At the DFT (PBEsol) level, a neutral Y monovacancy (v_Y) (site 1 of 2) in Y3VPd12 (space group No. 123) (32-atom cell) shows a density of states within about 0.4 eV of the Fermi level of 0.764 states/eV per atom.
At the DFT (r2SCAN) level, KAuCdSe2 (space group No. 2) shows a calculated widest gap near the Fermi level of 2.094 eV and a calculated gap between filled and empty levels of 2.094 eV.
According to HISS, substitutional Sn on the S site (Sn_S) in sulfuric anhydride (SO3) (space group No. 14) (1 in 8) has a calculated gap between filled and empty levels of 4.693 eV, a net spin moment of the cell of 2 μB and a largest spin moment on one atom of 0.860 μB.
According to DFT-LDA, the (110) surface of iron disilicide (FeSi2) (space group No. 225) (9.4 Å film) has a calculated band gap of 0.00 eV. When bulk FeSi2 (orthorhombic β, Cmce) is measured, the band gap is 0.85 eV (298 K, direct).